DFT results

unsupported 8-cation-layer (101) slab cleaved from ferroelectric o-ZrO2 (Pca21), c as the polar axis, biaxial strain of +3%, OH⁻/H⁺ adsorbed on the positive/negative polar surfaces, 1 each per 39 Å² by HSE06 on r²SCAN+rVV10 geometries (remark: not checked against measurements; the bare film is only metastable) → H2O uptake energy of the bare film, normalised to the number of charge pairs placed on its faces (negative if favourable) -2.033 eV